First-principles data

Crystal, Case, Functional, Result
the third transition state in the aqueous cleavage of the Si-N bond of SiF3-N(SiH3)2 (a cluster model of silicon nitride) by HF2⁻, "4 further explicit waters, etchant at 1 mol/L, associative path; at this point: 2 H transfers", ωB97M-V/SMD//B3LYP-D4, Si-N Wiberg bond order (bond to the leaving group) 0.53; intrinsic atomic orbital charge on the central Si 1.95 e; intrinsic atomic orbital charge on the leaving N -1.30 e
fifth transition state in the aqueous cleavage of the Si-N bond of Si(NH2)F2-N(SiH3)2 (a cluster model of silicon nitride) by H2PO4⁻, "3 further explicit waters, etchant at 1 mol/L, associative path; at this point: H transfer", ωB97M-V/SMD//B3LYP-D4, Si-N Wiberg bond order (bond to the leaving group) 0.50; intrinsic atomic orbital charge on the central Si 1.84 e; intrinsic atomic orbital charge on the leaving N -1.23 e
the first intermediate in the aqueous cleavage of the Si-N bond of Si(NH2)(OH)2-NH2 (a cluster model of silicon nitride) by H2F3⁻, "3 further explicit waters, etchant at 1 mol/L, associative path; at this point: adduct", ωB97M-V/SMD//B3LYP-D4, Si-N Wiberg bond order (bond to the leaving group) 0.82; intrinsic atomic orbital charge on the central Si 1.84 e; intrinsic atomic orbital charge on the leaving N -1.05 e; Si-F Wiberg bond order (new bond) 0.47